DFT results

Br loss from adsorbed MoO2(NH3)Br2 to give MoO2(NH3)Br* and Br* on β-Mo2N(001) with Mo/N termination was studied in RPBE//rev-vdW-DF2 (remark: this method puts whole depositions too far uphill), where its ΔE of reaction with adsorbates at infinite separation equals 0.12 eV.